We ran PBEsol on r2SCAN geometries on amorphous Ru46W28N26 with one added Mo atom (relaxed from the largest voids, mean over sites) (remark: the same calculation in r2SCAN missed its lab check; a learned potential made the glass; other atoms move most in some hops; some hops don't start from their lowest state; an estimate, as the glass settled further at some sites; single hops understate the barrier to diffusion) and found that its saddle-point energy of the lowest-barrier hop relative to bulk Mo is 1.26 eV.